## amorphous form of InGaZnO4, Zn atom (bonded to 4 O and 1 H; to 4 O without the defect; 1.82 Å from the defect) at an O vacancy holding one H (charge +1; as H on metal; the missing O was bonded to 1 Ga and 2 Zn; nearest metals Zn at 1.8 Å, Zn at 2.6 Å, Ga at 3.5 Å, Zn at 3.6 Å and Zn at 3.6 Å)
HSE06 on r2SCAN geometries results
remark: such values missed their lab check; a learned potential made the glass; includes a lasting rearrangement of the glass
quadrupole coupling C_Q of ⁶⁷Zn: -20.0 MHz

## amorphous In-Ga-Zn oxide (In:Ga:Zn = 2:1:2), Zn atom (bonded to 4 O at 1.92 to 2.05 Å), defect-free, quenched sample 1
HSE06 on r2SCAN geometries results
remark: such values missed their lab check; a learned potential made the glass
quadrupole coupling C_Q of ⁶⁷Zn: 19.9 MHz

## amorphous InZnO_x (In/Zn = 1/2), Zn atom (bonded to 4 O at 1.95 to 2.06 Å), defect-free, quenched sample 2
LAK on r2SCAN geometries results
remark: such values missed their lab check; a learned potential made the glass
quadrupole coupling C_Q of ⁶⁷Zn: 19.4 MHz

## amorphous GaZnO_x (Ga/Zn = 1/5), Zn atom (bonded to 4 O; 3.33 Å from the defect) at an O vacancy (charge 0; the missing O was bonded to 1 Ga and 3 Zn; nearest metals Zn at 1.3 Å, Zn at 1.6 Å, Zn at 1.8 Å, Ga at 2.3 Å and Zn at 3.3 Å)
LAK on r2SCAN geometries results
remark: such values missed their lab check; a learned potential made the glass
quadrupole coupling C_Q of ⁶⁷Zn: 27.5 MHz

## amorphous mixed oxide of indium, gallium and zinc in the atomic proportions 3:1:1, Zn atom (bonded to 4 O; 3.09 Å from the defect) at interstitial H (charge -1; as a hydroxyl; nearest metals In at 2.5 Å, Zn at 2.7 Å, In at 2.7 Å, In at 2.8 Å and Zn at 3.1 Å)
HSE06 on r2SCAN geometries results
remark: such values missed their lab check; a learned potential made the glass; it may ionize in a larger cell; metals trap two of the electrons, and in HSE06 such forms are almost never as stable as charge +1
quadrupole coupling C_Q of ⁶⁷Zn: 23.9 MHz

## amorphous mixed oxide of indium, gallium and zinc in the atomic proportions 2:1:1, Zn atom (bonded to 4 O; to 3 O without the defect; 2.42 Å from the defect) at interstitial H (charge -1; as a hydroxyl; nearest metals Zn at 2.4 Å, Ga at 2.9 Å, In at 2.9 Å, In at 2.9 Å and In at 3.0 Å)
HSE06 on r2SCAN geometries results
remark: such values missed their lab check; a learned potential made the glass; it may ionize in a larger cell; metals trap two of the electrons, and in HSE06 such forms are almost never as stable as charge +1
quadrupole coupling C_Q of ⁶⁷Zn: 49.9 MHz

## amorphous In-Ga-Zn oxide (In:Ga:Zn = 1:1:4), Zn atom (bonded to 4 O; 3.37 Å from the defect) at interstitial H (charge -1; as H on metal; nearest metals Zn at 1.7 Å, Zn at 1.7 Å, In at 2.8 Å, Ga at 3.0 Å and Zn at 3.4 Å)
LAK on r2SCAN geometries results
remark: such values missed their lab check; a learned potential made the glass; usually not the lowest form at this charge; the sign means little, as η is near 1
quadrupole coupling C_Q of ⁶⁷Zn: 14.9 MHz

## amorphous mixed oxide of indium, gallium and zinc in the atomic proportions 1:3:6, Zn atom (bonded to 5 O; 3.84 Å from the defect) at an O vacancy (charge 0; the missing O was bonded to 4 Zn; nearest metals Zn at 1.6 Å, Zn at 1.7 Å, Zn at 1.8 Å, Zn at 1.9 Å and Zn at 2.7 Å)
HSE06 on r2SCAN geometries results
remark: such values missed their lab check; a learned potential made the glass
quadrupole coupling C_Q of ⁶⁷Zn: -23.6 MHz

## amorphous In-Zn oxide (In:Zn = 1:1), Zn atom (neighbours O at 2.01, 2.01, 2.03 and 2.05 Å; H at 1.78 Å; nearest metal Zn at 2.72 Å; 1.78 Å from the defect) at interstitial H (charge -1; as H on metal; nearest metals Zn at 1.8 Å, In at 1.9 Å, Zn at 2.0 Å, Zn at 3.0 Å and In at 3.1 Å)
r2SCAN results
remark: such values missed their lab check; a learned potential made the glass; it may ionize in a larger cell; usually not the lowest form at this charge
quadrupole coupling C_Q of ⁶⁷Zn: 15.9 MHz
field-gradient asymmetry η: 0.26

## amorphous mixed oxide of indium, gallium and zinc in the atomic proportions 1:1:2, Zn atom (bonded to 5 O; to 4 O without the defect; 3.15 Å from the defect) at an O vacancy holding two H (charge 0; as two H on metals; the missing O was bonded to 2 In and 2 Zn; nearest metals Zn at 2.1 Å, Zn at 2.2 Å, In at 2.2 Å, In at 2.5 Å and Zn at 3.5 Å)
r2SCAN results
remark: such values missed their lab check; a learned potential made the glass
quadrupole coupling C_Q of ⁶⁷Zn: 26.7 MHz
field-gradient asymmetry η: 0.36

## amorphous In-Ga-Zn oxide (In:Ga:Zn = 1:3:2), Zn atom (neighbours O at 1.91, 1.95 and 2.10 Å; H at 1.61 Å; nearest metal Ga at 2.99 Å; 1.61 Å from the defect) at interstitial H (charge -1; as H on metal; nearest metals Zn at 1.6 Å, In at 2.1 Å, Ga at 2.4 Å, Ga at 3.1 Å and Ga at 3.2 Å)
r2SCAN results
remark: such values missed their lab check; a learned potential made the glass; usually not the lowest form at this charge; includes a lasting rearrangement of the glass
quadrupole coupling C_Q of ⁶⁷Zn: -22.8 MHz
field-gradient asymmetry η: 0.65

## amorphous mixed oxide of indium, gallium and zinc in the atomic proportions 3:1:2, Zn atom (bonded to 4 O at 1.91 to 2.02 Å), defect-free, quenched sample 5
LAK on r2SCAN geometries results
remark: such values missed their lab check; a learned potential made the glass
quadrupole coupling C_Q of ⁶⁷Zn: 29.4 MHz

## amorphous mixed oxide of indium, gallium and zinc in the atomic proportions 1:4:1, Zn atom (bonded to 4 O at 1.94 to 2.08 Å), defect-free, quenched sample 2
r2SCAN with semicore states results
remark: such values missed their lab check; a learned potential made the glass
quadrupole coupling C_Q of ⁶⁷Zn: 19.4 MHz

## amorphous InZnO_x (In/Zn = 1/3), Zn atom (neighbours O at 1.92, 1.94 and 1.94 Å; H at 1.64 Å; nearest metal Zn at 2.68 Å; 1.64 Å from the defect) at an O vacancy holding one H (charge -1; as H on metal; the missing O was bonded to 1 In and 3 Zn; nearest metals Zn at 1.5 Å, Zn at 1.8 Å, In at 2.0 Å, Zn at 2.5 Å and Zn at 3.1 Å)
r2SCAN results
remark: such values missed their lab check; a learned potential made the glass; it may ionize in a larger cell; metals trap two of the electrons, and in HSE06 such forms are almost never as stable as charge +1; the sign means little, as η is near 1
quadrupole coupling C_Q of ⁶⁷Zn: -14.2 MHz
field-gradient asymmetry η: 0.97

## amorphous mixed oxide of indium, gallium and zinc in the atomic proportions 5:1:6, Zn atom (bonded to 4 O; 3.57 Å from the defect) at an O vacancy holding one H (charge +1; as H on metal; the missing O was bonded to 1 In, 1 Ga and 2 Zn; nearest metals Ga at 1.8 Å, Zn at 2.0 Å, In at 2.1 Å, Zn at 2.7 Å and Zn at 3.0 Å)
HSE06 on r2SCAN geometries results
remark: such values missed their lab check; a learned potential made the glass
quadrupole coupling C_Q of ⁶⁷Zn: 8.4 MHz

## amorphous Ga-Zn oxide (Ga:Zn = 1:2), Zn atom (bonded to 4 O; 3.74 Å from the defect) at an O vacancy (charge +2; the missing O was bonded to 2 Ga and 2 Zn; nearest metals Zn at 1.6 Å, Zn at 2.1 Å, Ga at 2.4 Å, Ga at 2.9 Å and Zn at 3.1 Å)
HSE06 on r2SCAN geometries results
remark: such values missed their lab check; a learned potential made the glass; includes a lasting rearrangement of the glass
quadrupole coupling C_Q of ⁶⁷Zn: 24.2 MHz

## amorphous Ga-Zn oxide (Ga:Zn = 1:1), Zn atom (bonded to 4 O; 2.27 Å from the defect) at interstitial H (charge -1; as a hydroxyl; nearest metals Zn at 2.3 Å, Ga at 2.3 Å, Ga at 2.5 Å, Ga at 3.2 Å and Zn at 3.3 Å)
HSE06 on r2SCAN geometries results
remark: such values missed their lab check; a learned potential made the glass; it may ionize in a larger cell; metals trap two of the electrons, and in HSE06 such forms are almost never as stable as charge +1; includes a lasting rearrangement of the glass
quadrupole coupling C_Q of ⁶⁷Zn: -22.7 MHz

## amorphous mixed oxide of indium, gallium and zinc in the atomic proportions 5:1:3, Zn atom (with a share of the trapped electrons; neighbours O at 1.93, 2.13 and 2.35 Å; nearest metal In at 2.79 Å; 1.62 Å from the defect) at an O vacancy (charge 0; the missing O was bonded to 3 In and 1 Zn; nearest metals Zn at 1.6 Å, In at 2.0 Å, In at 2.2 Å, In at 2.4 Å and In at 3.6 Å)
LAK on r2SCAN geometries results
remark: such values missed their lab check; a learned potential made the glass; it may ionize in a larger cell; the sign means little, as η is near 1
quadrupole coupling C_Q of ⁶⁷Zn: -28.8 MHz
field-gradient asymmetry η: 0.93

## amorphous In-Zn oxide (In:Zn = 1:5), Zn atom (bonded to 5 O; to 4 O without the defect; 3.60 Å from the defect) at an O vacancy holding one H (charge -1; as H on metal; the missing O was bonded to 4 Zn; nearest metals Zn at 1.8 Å, Zn at 1.9 Å, Zn at 2.2 Å, Zn at 2.8 Å and Zn at 3.4 Å)
r2SCAN results
remark: such values missed their lab check; a learned potential made the glass; it may ionize in a larger cell; metals trap two of the electrons, and in HSE06 such forms are almost never as stable as charge +1
quadrupole coupling C_Q of ⁶⁷Zn: 20.5 MHz
field-gradient asymmetry η: 0.42

## amorphous Ga-Zn oxide (Ga:Zn = 5:1), Zn atom (bonded to 4 O at 1.90 to 1.98 Å), defect-free, quenched sample 1
HSE06 on r2SCAN geometries results
remark: such values missed their lab check; a learned potential made the glass
quadrupole coupling C_Q of ⁶⁷Zn: -13.3 MHz

## amorphous mixed oxide of indium, gallium and zinc in the atomic proportions 4:2:3, Zn atom (bonded to 4 O and 1 H; to 4 O without the defect; 1.96 Å from the defect) at interstitial H (charge -1; as H on metal; nearest metals Ga at 1.6 Å, Zn at 2.0 Å, In at 2.7 Å, Zn at 3.0 Å and Zn at 3.3 Å)
LAK on r2SCAN geometries results
remark: such values missed their lab check; a learned potential made the glass; usually not the lowest form at this charge
quadrupole coupling C_Q of ⁶⁷Zn: -20.7 MHz